Simulation summary

- borophosphosilicate glass with three B and two P to 14 Si (modelled as Si28B6P4O75), reaction B-O + NH3 → B-NH2 + H-O of one molecule with one B-O bond, at one 1.37 Å bond picked for a low transition state, with the attacked B bonded to 3 O, and the leaving O to 1 B and 1 Si at an angle of 144° to the bond: r²SCAN+rVV10 (remark: the glass is a bond-switching model; other bonds change too; the highest of 3 saddles; rough, as the saddle's unstable mode wasn't resolved) zero-point correction to the transition-state energy (relative to the free gas and the empty glass) 0.16 eV
- ZrO2 with an amorphous structure, reaction Zr-O + H2O → Zr-OH + H-O of one molecule with one Zr-O bond, scission of a representative 2.02 Å bond, with 7 O around the attacked zirconium and 3 Zr around the leaving oxygen, whose other bonds lie 107° and 145° from it: r²SCAN+rVV10 (remark: a learned potential made the glass; other bonds change too; rough, as the saddle's unstable mode wasn't resolved; the attacked bond doesn't fully break) zero-point correction to the transition-state energy (relative to the free gas and the empty glass) 0.10 eV
- amorphous SiO2, reaction Si-O + CH3OH → Si-OCH3 + H-O of one molecule with one Si-O bond, at one 1.61 Å bond picked as typical, with the attacked Si bonded to 4 O, and the leaving O to 2 Si at an angle of 158° to the bond: r²SCAN+rVV10 (remark: a learned potential made the glass; rough, as the saddle's unstable mode wasn't resolved) zero-point correction to the transition-state energy (relative to the free gas and the empty glass) 0.05 eV
- hydrogenated amorphous silicon carbonitride (SiCN:H) with 39% H (modelled as Si36N22C28H54), reaction Si-H + HF → Si-F + H2 of one molecule with one Si-H bond, at one 1.5 Å bond picked for a low transition state, with the attacked Si bonded to 1 H, 2 N and 1 C, and the leaving H to 1 Si: r²SCAN+rVV10 (remark: the glass is a bond-switching model; the highest of 2 saddles) zero-point correction to the transition-state energy (relative to the free gas and the empty glass) -0.07 eV